Simulation summary

According to r2SCAN+U, trigonal Zn2Mn2Nb2O9 [P-3c1, no. 165] has a phonon free energy at 50 K of 62 meV atom⁻¹, a phonon free energy at 100 K of 60 meV atom⁻¹, a phonon free energy at 200 K of 50 meV atom⁻¹, a phonon free energy at 298 K of 31 meV atom⁻¹, a phonon free energy at 600 K of -61 meV atom⁻¹ and a phonon free energy at 1000 K of -239 meV atom⁻¹.

According to r2SCAN+rVV10, orthorhombic MgHg2Te3 [Cmc21, no. 36] has a phonon free energy at 50 K of 17 meV atom⁻¹, a phonon free energy at 100 K of 7 meV atom⁻¹, a phonon free energy at 200 K of -27 meV atom⁻¹, a phonon free energy at 298 K of -72 meV atom⁻¹, a phonon free energy at 600 K of -255 meV atom⁻¹ and a phonon free energy at 1000 K of -558 meV atom⁻¹.

According to r2SCAN meta-GGA, monoclinic CuGaSeS [Cc, no. 9] has a phonon free energy at 50 K of 34 meV atom⁻¹, a phonon free energy at 100 K of 30 meV atom⁻¹, a phonon free energy at 200 K of 11 meV atom⁻¹, a phonon free energy at 298 K of -17 meV atom⁻¹, a phonon free energy at 600 K of -148 meV atom⁻¹ and a phonon free energy at 1000 K of -381 meV atom⁻¹.

According to r2SCAN+U, triclinic MnMoF6 [P-1, no. 2] has a phonon free energy at 50 K of 50 meV atom⁻¹, a phonon free energy at 100 K of 48 meV atom⁻¹, a phonon free energy at 200 K of 34 meV atom⁻¹, a phonon free energy at 298 K of 11 meV atom⁻¹, a phonon free energy at 600 K of -97 meV atom⁻¹ and a phonon free energy at 1000 K of -298 meV atom⁻¹.

At the r2SCAN+rVV10 level, orthorhombic ZrSiTe4 [Cmc21, no. 36] shows a phonon free energy at 50 K of 26 meV atom⁻¹, a phonon free energy at 100 K of 20 meV atom⁻¹, a phonon free energy at 200 K of -4 meV atom⁻¹, a phonon free energy at 298 K of -39 meV atom⁻¹, a phonon free energy at 600 K of -189 meV atom⁻¹ and a phonon free energy at 1000 K of -449 meV atom⁻¹.

At the r2SCAN meta-GGA level, orthorhombic Na2CrO4 [Cmcm, no. 63] shows a phonon free energy at 50 K of 66 meV atom⁻¹, a phonon free energy at 100 K of 64 meV atom⁻¹, a phonon free energy at 200 K of 51 meV atom⁻¹, a phonon free energy at 298 K of 29 meV atom⁻¹, a phonon free energy at 600 K of -71 meV atom⁻¹ and a phonon free energy at 1000 K of -259 meV atom⁻¹.

At the r2SCAN meta-GGA level, monoclinic Sr2ZnRhO6 [P21/c, no. 14] shows a phonon free energy at 50 K of 54 meV atom⁻¹, a phonon free energy at 100 K of 52 meV atom⁻¹, a phonon free energy at 200 K of 40 meV atom⁻¹, a phonon free energy at 298 K of 19 meV atom⁻¹, a phonon free energy at 600 K of -82 meV atom⁻¹ and a phonon free energy at 1000 K of -273 meV atom⁻¹.

At the r2SCAN+rVV10 level, orthorhombic AgAlTeSe [I212121, no. 24] shows a phonon free energy at 50 K of 28 meV atom⁻¹, a phonon free energy at 100 K of 21 meV atom⁻¹, a phonon free energy at 200 K of -5 meV atom⁻¹, a phonon free energy at 298 K of -41 meV atom⁻¹, a phonon free energy at 600 K of -196 meV atom⁻¹ and a phonon free energy at 1000 K of -460 meV atom⁻¹.

According to r2SCAN meta-GGA, tetragonal Al2SiS [I-42d, no. 122] has a phonon free energy at 50 K of 51 meV atom⁻¹, a phonon free energy at 100 K of 50 meV atom⁻¹, a phonon free energy at 200 K of 39 meV atom⁻¹, a phonon free energy at 298 K of 19 meV atom⁻¹, a phonon free energy at 600 K of -80 meV atom⁻¹ and a phonon free energy at 1000 K of -269 meV atom⁻¹.

At the r2SCAN+rVV10 level, CsNdZnTe3 [Cmcm] shows a phonon free energy at 50 K of 15 meV atom⁻¹, a phonon free energy at 100 K of 7 meV atom⁻¹, a phonon free energy at 200 K of -26 meV atom⁻¹, a phonon free energy at 298 K of -70 meV atom⁻¹, a phonon free energy at 600 K of -251 meV atom⁻¹ and a phonon free energy at 1000 K of -551 meV atom⁻¹.

At the r2SCAN meta-GGA level, tetragonal AgBiMo2O8 [I-4, no. 82] shows a phonon free energy at 50 K of 62 meV atom⁻¹, a phonon free energy at 100 K of 59 meV atom⁻¹, a phonon free energy at 200 K of 44 meV atom⁻¹, a phonon free energy at 298 K of 22 meV atom⁻¹, a phonon free energy at 600 K of -83 meV atom⁻¹ and a phonon free energy at 1000 K of -277 meV atom⁻¹.

At the r2SCAN meta-GGA level, orthorhombic YOF [Pbca, no. 61] shows a phonon free energy at 50 K of 56 meV atom⁻¹, a phonon free energy at 100 K of 55 meV atom⁻¹, a phonon free energy at 200 K of 45 meV atom⁻¹, a phonon free energy at 298 K of 28 meV atom⁻¹, a phonon free energy at 600 K of -65 meV atom⁻¹ and a phonon free energy at 1000 K of -245 meV atom⁻¹.

According to r2SCAN+rVV10, tetragonal MgZnSn2As4 [I-4, no. 82] has a phonon free energy at 50 K of 30 meV atom⁻¹, a phonon free energy at 100 K of 26 meV atom⁻¹, a phonon free energy at 200 K of 5 meV atom⁻¹, a phonon free energy at 298 K of -27 meV atom⁻¹, a phonon free energy at 600 K of -166 meV atom⁻¹ and a phonon free energy at 1000 K of -411 meV atom⁻¹.

At the r2SCAN meta-GGA level, CaRh2 [Fd-3m] shows a phonon free energy at 50 K of 27 meV atom⁻¹, a phonon free energy at 100 K of 23 meV atom⁻¹, a phonon free energy at 200 K of 2 meV atom⁻¹, a phonon free energy at 298 K of -30 meV atom⁻¹, a phonon free energy at 600 K of -171 meV atom⁻¹ and a phonon free energy at 1000 K of -418 meV atom⁻¹.

At the r2SCAN+rVV10 level, orthorhombic TlCl [Cmcm, no. 63] shows a phonon free energy at 50 K of 11 meV atom⁻¹, a phonon free energy at 100 K of 0.0 meV atom⁻¹, a phonon free energy at 200 K of -38 meV atom⁻¹, a phonon free energy at 298 K of -88 meV atom⁻¹, a phonon free energy at 600 K of -287 meV atom⁻¹ and a phonon free energy at 1000 K of -610 meV atom⁻¹.

At the r2SCAN+rVV10 level, rhombohedral RbNa2Au3As2 [R-3m, no. 166] shows a phonon free energy at 50 K of 18 meV atom⁻¹, a phonon free energy at 100 K of 10 meV atom⁻¹, a phonon free energy at 200 K of -20 meV atom⁻¹, a phonon free energy at 298 K of -62 meV atom⁻¹, a phonon free energy at 600 K of -236 meV atom⁻¹ and a phonon free energy at 1000 K of -525 meV atom⁻¹.

At the r2SCAN+U level, Ca2BiCrO6 [P21/m] shows a phonon free energy at 50 K of 60 meV atom⁻¹, a phonon free energy at 100 K of 59 meV atom⁻¹, a phonon free energy at 200 K of 49 meV atom⁻¹, a phonon free energy at 298 K of 32 meV atom⁻¹, a phonon free energy at 600 K of -57 meV atom⁻¹ and a phonon free energy at 1000 K of -233 meV atom⁻¹.

According to r2SCAN meta-GGA, Sr4Hf3SnO12 [P-1] has a phonon free energy at 50 K of 56 meV atom⁻¹, a phonon free energy at 100 K of 54 meV atom⁻¹, a phonon free energy at 200 K of 42 meV atom⁻¹, a phonon free energy at 298 K of 22 meV atom⁻¹, a phonon free energy at 600 K of -78 meV atom⁻¹ and a phonon free energy at 1000 K of -267 meV atom⁻¹.

At the r2SCAN meta-GGA level, RbOH·H2O [Cmc21] shows a phonon free energy at 50 K of 175 meV atom⁻¹, a phonon free energy at 100 K of 172 meV atom⁻¹, a phonon free energy at 200 K of 160 meV atom⁻¹, a phonon free energy at 298 K of 143 meV atom⁻¹, a phonon free energy at 600 K of 64 meV atom⁻¹ and a phonon free energy at 1000 K of -83 meV atom⁻¹.

According to r2SCAN+rVV10, monoclinic KLaGeS4 [P21, no. 4] has a phonon free energy at 50 K of 34 meV atom⁻¹, a phonon free energy at 100 K of 30 meV atom⁻¹, a phonon free energy at 200 K of 11 meV atom⁻¹, a phonon free energy at 298 K of -19 meV atom⁻¹, a phonon free energy at 600 K of -152 meV atom⁻¹ and a phonon free energy at 1000 K of -388 meV atom⁻¹.

According to r2SCAN+rVV10, rhombohedral CdI2 [R-3m, no. 166] has a phonon free energy at 50 K of 12 meV atom⁻¹, a phonon free energy at 100 K of 2 meV atom⁻¹, a phonon free energy at 200 K of -34 meV atom⁻¹, a phonon free energy at 298 K of -83 meV atom⁻¹, a phonon free energy at 600 K of -276 meV atom⁻¹ and a phonon free energy at 1000 K of -592 meV atom⁻¹.

According to r2SCAN+rVV10, orthorhombic BiSeCl [Pnma, no. 62] has a phonon free energy at 50 K of 21 meV atom⁻¹, a phonon free energy at 100 K of 15 meV atom⁻¹, a phonon free energy at 200 K of -12 meV atom⁻¹, a phonon free energy at 298 K of -51 meV atom⁻¹, a phonon free energy at 600 K of -212 meV atom⁻¹ and a phonon free energy at 1000 K of -487 meV atom⁻¹.

According to r2SCAN+rVV10, orthorhombic BaCuInSe3 [Cmcm, no. 63] has a phonon free energy at 50 K of 20 meV atom⁻¹, a phonon free energy at 100 K of 13 meV atom⁻¹, a phonon free energy at 200 K of -14 meV atom⁻¹, a phonon free energy at 298 K of -54 meV atom⁻¹, a phonon free energy at 600 K of -218 meV atom⁻¹ and a phonon free energy at 1000 K of -496 meV atom⁻¹.

At the r2SCAN+rVV10 level, orthorhombic GaOCl [Pmmn, no. 59] shows a phonon free energy at 50 K of 55 meV atom⁻¹, a phonon free energy at 100 K of 53 meV atom⁻¹, a phonon free energy at 200 K of 41 meV atom⁻¹, a phonon free energy at 298 K of 21 meV atom⁻¹, a phonon free energy at 600 K of -78 meV atom⁻¹ and a phonon free energy at 1000 K of -267 meV atom⁻¹.

According to r2SCAN+rVV10, monoclinic Cs2Ba3Cu2Sb2S10 [C2/m, no. 12] has a phonon free energy at 50 K of 28 meV atom⁻¹, a phonon free energy at 100 K of 22 meV atom⁻¹, a phonon free energy at 200 K of -2 meV atom⁻¹, a phonon free energy at 298 K of -37 meV atom⁻¹, a phonon free energy at 600 K of -187 meV atom⁻¹ and a phonon free energy at 1000 K of -445 meV atom⁻¹.

At the r2SCAN meta-GGA level, trigonal ZnSiTeO6 [P-31c, no. 163] shows a phonon free energy at 50 K of 84 meV atom⁻¹, a phonon free energy at 100 K of 83 meV atom⁻¹, a phonon free energy at 200 K of 76 meV atom⁻¹, a phonon free energy at 298 K of 64 meV atom⁻¹, a phonon free energy at 600 K of -5 meV atom⁻¹ and a phonon free energy at 1000 K of -151 meV atom⁻¹.

According to r2SCAN meta-GGA, nadorite (PbSbO2Cl) has a phonon free energy at 50 K of 41 meV atom⁻¹, a phonon free energy at 100 K of 36 meV atom⁻¹, a phonon free energy at 200 K of 17 meV atom⁻¹, a phonon free energy at 298 K of -12 meV atom⁻¹, a phonon free energy at 600 K of -141 meV atom⁻¹ and a phonon free energy at 1000 K of -370 meV atom⁻¹.

According to r2SCAN+rVV10, triclinic ZnInGaSe3S [P1, no. 1] has a phonon free energy at 50 K of 30 meV atom⁻¹, a phonon free energy at 100 K of 25 meV atom⁻¹, a phonon free energy at 200 K of 4 meV atom⁻¹, a phonon free energy at 298 K of -27 meV atom⁻¹, a phonon free energy at 600 K of -167 meV atom⁻¹ and a phonon free energy at 1000 K of -412 meV atom⁻¹.

At the r2SCAN meta-GGA level, Na4Al3Si3O12 [P-43n] shows a phonon free energy at 50 K of 85 meV atom⁻¹, a phonon free energy at 100 K of 83 meV atom⁻¹, a phonon free energy at 200 K of 75 meV atom⁻¹, a phonon free energy at 298 K of 59 meV atom⁻¹, a phonon free energy at 600 K of -19 meV atom⁻¹ and a phonon free energy at 1000 K of -175 meV atom⁻¹.

According to r2SCAN+U, rhombohedral Sr9Ni7O21 [R-3c, no. 167] has a phonon free energy at 50 K of 61 meV atom⁻¹, a phonon free energy at 100 K of 59 meV atom⁻¹, a phonon free energy at 200 K of 49 meV atom⁻¹, a phonon free energy at 298 K of 31 meV atom⁻¹, a phonon free energy at 600 K of -62 meV atom⁻¹ and a phonon free energy at 1000 K of -242 meV atom⁻¹.

According to r2SCAN meta-GGA, monoclinic CaScAlSiO6 [C2, no. 5] has a phonon free energy at 50 K of 83 meV atom⁻¹, a phonon free energy at 100 K of 83 meV atom⁻¹, a phonon free energy at 200 K of 76 meV atom⁻¹, a phonon free energy at 298 K of 64 meV atom⁻¹, a phonon free energy at 600 K of -7 meV atom⁻¹ and a phonon free energy at 1000 K of -154 meV atom⁻¹.

At the r2SCAN meta-GGA level, tetragonal NaPrO2 [I41/amd, no. 141] shows a phonon free energy at 50 K of 46 meV atom⁻¹, a phonon free energy at 100 K of 44 meV atom⁻¹, a phonon free energy at 200 K of 31 meV atom⁻¹, a phonon free energy at 298 K of 9 meV atom⁻¹, a phonon free energy at 600 K of -100 meV atom⁻¹ and a phonon free energy at 1000 K of -301 meV atom⁻¹.